Calculated properties

When a (11$\bar{2}$0)-oriented SnY$_2$N surface (space group R$\bar{3}$m) (film thickness 5.2 Å) is calculated with MACE-MPA-0 (machine-learned potential), the γ$_{surf}$ is 1.12 J m⁻².
When VNi3Se4 (space group P-43m) is calculated with DFT (LDA), the density of electronic states g(E) within roughly 0.4 eV on either side of the Fermi level is 0.857 states/eV per atom.
When SnCdO$_3$ (space group R3c) is calculated with DFT-HSE06, the formation enthalpy is -1.43 eV atom⁻¹.
We ran BEEF-vdW on a neutral Zn-on-Ag antisite in ZnAgZr$_4$ (space group P4/mmm) (24 atoms/cell) and found that its density of electronic states g(E) within roughly 0.4 eV on either side of the Fermi level is 0.884 states/eV per atom.
We ran DFT-PBEsol on Ge replacing In in In$_2$Pt$_8$P (space group Cmmm) (1 in every 6 substituted) and found that its density of electronic states g(E) within roughly 0.4 eV on either side of the Fermi level is 0.412 states/eV per atom.
In the lab, bulk YbB12 (Fm-3m) shows an optical gap of 0.04 eV (Kondo insulator gap, approximate value, optical conductivity). When the (001) surface of YbB12 (space group Fm-3m) (11.2 Å film) is calculated with DFT-HSE06 (remark: 4f levels left out), the calculated electronic band gap is 0.00 eV.
We ran DFT-HSE06 on the (0001) surface of Mg4Au2Sn (space group R-3m) (7.7 Å film) and found that its calculated electronic band gap is 0.00 eV.
When a neutral missing N atom in RuBa$_2$N$_2$ (space group I4/mmm) (25 atoms/cell) is calculated with DFT-r2SCAN, the net spin magnetisation per cell is 3 μ_B.